DFT results

Calculations on S substituting for O (site 1 of 2) in CaNi4O8 (R-3m) (1 in 16) with r2SCAN+rVV10 yield a net spin magnetic moment per cell of 3.996 Bohr magnetons and a maximum local spin moment of 1.692 Bohr magnetons.